Simulation summary

formula & space group & case & functional & formation energy [eV/atom] & experiment \\
\hline
TiMn6Sn5Ge & P6mm & - & r2SCAN meta-GGA & -0.06 & - \\
LuNi2B2 & I4/mmm & - & r2SCAN meta-GGA & -0.55 & - \\
BeNiMnO4 & Pnma & - & r²SCAN+U & -2.01 & - \\
HfOsSi & P-62m & - & r2SCAN meta-GGA & -0.89 & - \\
Mg5Ir2Pt & I4_1/amd & - & r2SCAN meta-GGA & -0.47 & - \\
CoZnAl2 & P2_1/c & no spin & r2SCAN meta-GGA & -0.21 & - \\
Ba2DyGaS5 & Cmc2_1 & - & DFT (PBE) & -1.78 & - \\
Mg2NiIrO6 & R3 & - & r2SCAN meta-GGA & -1.73 & - \\
Tl2HfI6 & P4/mnc & - & r²SCAN+rVV10 & -0.91 & - \\
AgRuF8 & P4/nmm & - & DFT (PBE) & -1.47 & - \\
BiMnRuO6 & P-31c & - & r2SCAN meta-GGA & -1.50 & - \\
Th3CO4 & R-3m & - & r2SCAN meta-GGA & -3.22 & - \\
Ta2Be2CN2 & R-3m & - & r2SCAN meta-GGA & -0.90 & - \\
D03 Cu3Al & - & - & r2SCAN meta-GGA & -0.18 & Cu3Al (phase not stated): formation enthalpy -16.8 kcal/mol (298 K) \\
FeOs2As6 & Pnnm & - & r2SCAN meta-GGA & -0.22 & - \\
Sc2O2(SO4) & P-4 & - & r2SCAN meta-GGA & -2.78 & - \\